Computed values

r²SCAN+rVV10 gives a Ge atom occupying a Se lattice site (site 1 of 2) in 4Hb-TaSe$_{2}$ (site fraction 1/24) a unit-cell edge length a of 3.470 angstrom, a length of lattice vector c of 25.04 angstrom, a mean distance between the dopant and its 3 nearest neighbours of 2.584 angstrom and an atomic volume change ΔΩ/Ω$_{0}$ of -0.882 %.
r2SCAN meta-GGA predicts that a W atom occupying a Ge lattice site in ilmenite-type MgGeO$_{3}$ [R-3] (site fraction 1/8) has a unit-cell edge length a of 4.991 angstrom, a length of lattice vector c of 13.75 angstrom, a mean distance between the dopant and its 6 nearest neighbours of 2.021 angstrom and an atomic volume change ΔΩ/Ω$_{0}$ of 1.980 %.
r2SCAN meta-GGA gives C1 Ge5 Si4 [R3m] a unit-cell edge length a of 3.794 angstrom, a length of lattice vector c of 46.75 angstrom, a volumetric mass density of 4.167 g/cm^3, an average nearest-neighbor distance of 2.276 angstrom and a minimum nearest-neighbour distance of 2.017 angstrom.
r2SCAN meta-GGA predicts that a Ni atom occupying a Ga lattice site in B2 CoGa (site fraction 1/16) has a unit-cell edge length a of 2.838 angstrom, a mean distance between the dopant and its 8 nearest neighbours of 2.474 angstrom and an atomic volume change ΔΩ/Ω$_{0}$ of -0.681 %.